Simulation summary

tetragonal Pa(110)/trigonal MgO2H2(0001) Schottky contact by r2SCAN+rVV10 with HSE06 band edges (remark: this method failed a lab check: a barrier's change between two metals on one substrate) => barrier height ΦBn 3.00 eV, barrier height ΦBp 3.54 eV
cubic CoSi(111)/hexagonal ZnO(10-10) Schottky contact by r2SCAN+rVV10 with HSE06 band edges (remark: this method failed a lab check: a barrier's change between two metals on one substrate) => barrier height ΦBn 0.22 eV, barrier height ΦBp 2.30 eV
MgGa2 in contact with 6H-SiC(0001) by r2SCAN with HSE06 band edges (remark: this method failed its lab check) => barrier height ΦBn 1.14 eV, barrier height ΦBp 1.76 eV
In on CdS(0001) by r2SCAN with HSE06 band edges (remark: this method failed a lab check: a barrier's change between two contacts on one III–V crystal; this method failed a lab check: a barrier's change between two nitrides or other such compounds on Si or Ge) => barrier height ΦBn 0.11 eV, barrier height ΦBp 2.06 eV
RuB2 in contact with AlGaN2(0001) by r2SCAN with HSE06 band edges (remark: this method failed its lab check) => barrier height ΦBn 1.69 eV, barrier height ΦBp 2.50 eV
MoSi2 in contact with Si(110), with interfacial Ti by r2SCAN with HSE06 band edges (remark: this method failed its lab check) => barrier height ΦBn 0.53 eV, barrier height ΦBp 0.58 eV
single-layer MoSi2N4/WSi2(110) by r2SCAN+rVV10 with HSE06 band edges (remark: this method failed a lab check: a barrier's change between two contacts, against spectra) => barrier height ΦBn 0.402 eV, barrier height ΦBp 1.975 eV
Pnnm NiSb2(101) on Fm-3m CaS(100) by r2SCAN+rVV10 with HSE06 band edges (remark: this method failed a lab check: a barrier's change between two metals on one substrate) => barrier height ΦBn 1.68 eV, barrier height ΦBp 1.72 eV
VPt in contact with GaSb(100) by r2SCAN with HSE06 band edges (remark: this method failed its lab check) => barrier height ΦBn 0.37 eV, barrier height ΦBp 0.17 eV
Ta3Sn on c-BN(001) by r2SCAN with HSE06 band edges (remark: this method failed its lab check) => barrier height ΦBn 3.44 eV, barrier height ΦBp 2.34 eV
WNi4 in contact with ZnSe(001) by r2SCAN with HSE06 band edges (remark: this method failed its lab check) => barrier height ΦBn 1.28 eV, barrier height ΦBp 1.01 eV
Rh2P in contact with β-Ga2O3(001) by r2SCAN with HSE06 band edges (remark: this method failed its lab check) => barrier height ΦBn 0.70 eV, barrier height ΦBp 3.49 eV